MgMnP4O12 (C2/c) / r²SCAN+U / magnitude of e²qQ/h at the Mn site 25.8 MHz / highest zero-field quadrupole resonance frequency of the Mn nuclei 7.08 MHz
Hg2ReO5(OH) (Cm) / r²SCAN+rVV10 / magnitude of e²qQ/h at the H site 0.163 MHz / highest zero-field quadrupole resonance frequency of the H nuclei 0.128 MHz
GdAu2(SO4)4 (C2/m) / r2SCAN / magnitude of e²qQ/h at the S site 4.64 MHz / highest zero-field quadrupole resonance frequency of the S nuclei 2.38 MHz
actinium magnesium vanadium oxide (Ac2MgVO6) (R-3) / r²SCAN+U / magnitude of e²qQ/h at the O site 0.815 MHz / highest zero-field quadrupole resonance frequency of the O nuclei 0.228 MHz
C16H22N4NiO10S2 (P-1) / r²SCAN+rVV10 / magnitude of e²qQ/h at the S site 1.87 MHz / highest zero-field quadrupole resonance frequency of the S nuclei 1.08 MHz
potassium calcium chromium oxide (KCaCrO4) (P21/m) / r²SCAN+U / magnitude of e²qQ/h at the Ca site 1.93 MHz / highest zero-field quadrupole resonance frequency of the Ca nuclei 0.399 MHz / electric field gradient Vzz at Cr 7.14 ×10²¹ V/m² / ηQ(Cr) 0.19 / magnitude of e²qQ/h at the Cr site 25.9 MHz / highest zero-field quadrupole resonance frequency of the Cr nuclei 13.0 MHz
intermetallic ZrTiZn6 (P-6m2) / r2SCAN / magnitude of e²qQ/h at the Ti site 8.60 MHz / highest zero-field quadrupole resonance frequency of the Ti nuclei 1.84 MHz
hexagonal Gd(OH)3 / r2SCAN / magnitude of e²qQ/h at the O site 7.89 MHz / highest zero-field quadrupole resonance frequency of the O nuclei 2.37 MHz / electric field gradient Vzz at H 4.53 ×10²¹ V/m² / ηQ(H) 0.01 / magnitude of e²qQ/h at the H site 0.313 MHz / highest zero-field quadrupole resonance frequency of the H nuclei 0.236 MHz
intermetallic Sr2Pd4InGa3 (P-4m2) / r2SCAN / magnitude of e²qQ/h at the In site 50.2 MHz / highest zero-field quadrupole resonance frequency of the In nuclei 8.37 MHz
La2Pt8B (Amm2) / r2SCAN / magnitude of e²qQ/h at the B site 1.22 MHz / highest zero-field quadrupole resonance frequency of the B nuclei 0.631 MHz
intermetallic Nb2AuAl (P4/mmm) / r2SCAN / magnitude of e²qQ/h at the Al site 9.56 MHz / highest zero-field quadrupole resonance frequency of the Al nuclei 2.87 MHz
lanthanum rhodium aluminum germanide (LaRhAl4Ge2) (P4/mmm) / r2SCAN / magnitude of e²qQ/h at the Ge site 23.7 MHz / highest zero-field quadrupole resonance frequency of the Ge nuclei 3.96 MHz
intermetallic SrNi2In3 (Cmcm) / r2SCAN / magnitude of e²qQ/h at the Ni site 5.85 MHz / highest zero-field quadrupole resonance frequency of the Ni nuclei 2.93 MHz
SrAu2S4 (I41/a) / r2SCAN / magnitude of e²qQ/h at the S site 29.5 MHz / highest zero-field quadrupole resonance frequency of the S nuclei 16.0 MHz
iridium indium boride (Ir2InB) (Imm2) / r2SCAN / magnitude of e²qQ/h at the B site 0.497 MHz / highest zero-field quadrupole resonance frequency of the B nuclei 0.249 MHz
potassium thorium chloride (KThCl5) (C2/c) / r²SCAN+rVV10 / magnitude of e²qQ/h at the Th site 2946 MHz / highest zero-field quadrupole resonance frequency of the Th nuclei 869 MHz
strontium zirconium selenide (SrZr2Se4) (Cmcm) / r²SCAN+rVV10 / magnitude of e²qQ/h at the Zr site 13.1 MHz / highest zero-field quadrupole resonance frequency of the Zr nuclei 3.68 MHz
Cs2UI4Br2 (P-1) / r²SCAN+U / magnitude of e²qQ/h at the Br site 67.7 MHz / highest zero-field quadrupole resonance frequency of the Br nuclei 35.2 MHz
BaPt4B (Pnma) / r2SCAN / magnitude of e²qQ/h at the B site 0.593 MHz / highest zero-field quadrupole resonance frequency of the B nuclei 0.313 MHz
HfRuGa (P-62m) / r2SCAN / magnitude of e²qQ/h at the Ru site 84.0 MHz / highest zero-field quadrupole resonance frequency of the Ru nuclei 25.2 MHz
sodium bismuth indium bromide (NaBiIn2Br6) (P21/c) / r²SCAN+rVV10 / magnitude of e²qQ/h at the Bi site 39.4 MHz / highest zero-field quadrupole resonance frequency of the Bi nuclei 6.06 MHz / electric field gradient Vzz at In 1.48 ×10²¹ V/m² / ηQ(In) 0.93 / magnitude of e²qQ/h at the In site 27.7 MHz / highest zero-field quadrupole resonance frequency of the In nuclei 4.27 MHz
potassium nickel rhodium oxide (K2NiRh2O6) (C2/m) / r²SCAN+U / magnitude of e²qQ/h at the Ni site 8.25 MHz / highest zero-field quadrupole resonance frequency of the Ni nuclei 4.13 MHz / electric field gradient Vzz at Rh -12.9 ×10²¹ V/m² / ηQ(Rh) 0.20
intermetallic MnPd5Ga (P4/mmm) / r2SCAN / magnitude of e²qQ/h at the Ga site 6.47 MHz / highest zero-field quadrupole resonance frequency of the Ga nuclei 3.24 MHz
potassium rhenium fluoride (KReF5) (C2/c) / r2SCAN / magnitude of e²qQ/h at the Re site 1877 MHz / highest zero-field quadrupole resonance frequency of the Re nuclei 554 MHz